Calculated properties

| Crystal | Space group | expt. | Theory | Result |
|---|---|---|---|---|
| rhombohedral Ag4Bi4Se7S | R3m | - | PET-OMat-S (machine-learned potential) | transverse speed of sound in a polycrystal 1.476 km/s; elastic Debye temperature 169.4 K |
| tetragonal TlGaTe2 | I4/mcm | a = 8.43, c = 6.858 Å (TlSe type, 298 K, X-ray powder diffraction) | GGA-PBEsol | lattice constant a 8.348 Å; lattice constant c 6.766 Å; density 7.457 g/cm³; mean distance to the nearest neighbour 2.838 Å; shortest distance between two atoms 2.656 Å |